First-principles data

BaC2 [Cmcm] / r²SCAN / density 5.06 g/cm³ / energy above competing phases 208 meV/atom / cohesive energy 5.68 eV/atom / states at Fermi level 0.14 per eV per atom; vs expt.: BaC2 (I4/mmm): density 3.9 g/cm³ (X-ray density)
AgCuCdGeSe$_{4}$ [I$\bar{4}$, #82] / r²SCAN / electronic permittivity by r2SCAN 11.52